RPBE//rev-vdW-DF2 gives the (101) face of NbAl₃ (I4/mmm, No. 139) (outer planes as cut: Al/Al/Nb/Al at depths of 0.0/0.9/1.8/2.6 Å, axes: 3.8 × 3.8 × 8.6 Å) (remark: not checked against measurements) a WF of 3.75 eV. r²SCAN-D4//ωB97X-D3(BJ) predicts that the gas-phase dissociative ionization e⁻ + AlMe2(NHtBu) → AlMe2 + NHtBu⁺ (rearranged) + 2 e⁻ (remark: not checked against measurements) has a thermodynamic threshold energy at 0 K of 9.13 eV. DFT-r2SCAN gives P replacing N at the I2 fault, (0001) plane, in AlN (P6₃mc, No. 186) (charge state 0) (remark: not checked against measurements) an E_seg at the site nearest the fault plane, negative for binding of -0.280 eV and a change in fault energy per 1% of sites, estimated for a dilute random solid solution of -2.0 mJ/m². PBE0-D3(BJ) gives the gas-phase reaction Cr(PF3)4 → Cr(PF3)3 + PF3 a d_reactant(Cr-P), leaving ligand of 2.206 Å, a cumulative Wiberg-Mayer bond order of the leaving ligand to the remaining fragment of 0.74, a relaxed stretching force constant of the bond being broken of 163 N/m, a Bader charge of the leaving ligand in the reactant of -0.13 e and a De to unrelaxed fragments of 247 kJ mol⁻¹. ωB97M-V//ωB97X-D3(BJ) predicts that the gas-phase dissociation MoMe(CO)3⁻ → Mo(CO)3 + CH3⁻ (remark: not checked against measurements; unsure, as CCSD(T) disagrees) has a dissociation energy at 0 K of 4.36 eV. optB88-vdW//rev-vdW-DF2 predicts that the reaction Si₂H₆* + F* → SiH₃SiH₂* + HF* on Si-terminated tetragonal MoSi₂(112) (remark: not checked against measurements) has a ΔE_rxn (species adsorbed separately) of 0.91 eV. transition-state theory with Eckart tunneling on ωB97M-V//ωB97X-D3(BJ) predicts that vapor-phase Si₂H₆ addition to MoO₂F₂ producing MoO(SiH₃O)(SiH₃)F₂ (remark: not checked against measurements; may be far slower at low pressure) has a log10 of the high-pressure-limit rate constant (cm³ molecule⁻¹ s⁻¹) at 100 °C of -30.9, a log10 of the high-pressure-limit rate constant (cm³ molecule⁻¹ s⁻¹) at 200 °C of -27.4, a log10 of the high-pressure-limit rate constant (cm³ molecule⁻¹ s⁻¹) at 300 °C of -25.2 and a log10 of the high-pressure-limit rate constant (cm³ molecule⁻¹ s⁻¹) at 400 °C of -23.6. ωB97M-V//ωB97X-D3(BJ) predicts that the gas-phase dissociative ionization e⁻ + BiS → Bi⁺ + S + 2 e⁻ (remark: not checked against measurements; an atom's spin-orbit lowering may be too small) has a thermodynamic threshold energy at 0 K of 10.51 eV.